Sc₃ZrO (scandium zirconium oxide) (R3m, No. 160) by DFT (r2SCAN) -> energy of formation -1.24 eV/atom
Ta₂S (tantalum sulfide) (Pbcm, No. 57) by DFT (r2SCAN) -> energy of formation -0.71 eV/atom
CaTi₂SnO₆ (calcium titanium tin oxide) (Pmn2₁, No. 31) by r2SCAN+rVV10 -> energy of formation -2.97 eV/atom
half-Heusler HfPdSn by DFT (r2SCAN) -> energy of formation -0.77 eV/atom
MgZn3Te4 (I-42m) by hybrid DFT (HSE06) -> energy of formation -0.71 eV/atom
double perovskite Ba₂YSbO₆ (Fm3̄m, No. 225) by DFT (r2SCAN) -> energy of formation -2.95 eV/atom
Cd2 Se1 Te2 Zn1 (P3m1, No. 156) by r2SCAN+rVV10 -> energy of formation -0.58 eV/atom
Ho2O2S (P-3m1) by r2SCAN+rVV10 -> energy of formation -3.63 eV/atom
Ca₃Bi₂Te₆ (calcium bismuth telluride) (R3̄m, No. 166) by r2SCAN+rVV10 -> energy of formation -1.16 eV/atom
intermetallic NaPrPb (Pnma, No. 62) by DFT (r2SCAN) -> energy of formation -0.52 eV/atom
InTeS2 (R-3m) by DFT (r2SCAN) -> energy of formation -0.38 eV/atom
Co₃Ge₂ (cobalt germanide) (Pmma, No. 51) by DFT (r2SCAN) -> energy of formation -0.04 eV/atom
Cd2 Ge1 S4 (I4̄2m, No. 121) by r2SCAN+rVV10 -> energy of formation -0.63 eV/atom
Ge1 S4 Zn2 (I4̄2m, No. 121) by B3LYP -> energy of formation -0.73 eV/atom
V₈N (vanadium nitride) (P4₂/mnm, No. 136) by DFT (r2SCAN) -> energy of formation -0.39 eV/atom
RaVSe₃ (radium vanadium selenide) (Cmc2₁, No. 36) by DFT (r2SCAN) -> energy of formation -1.46 eV/atom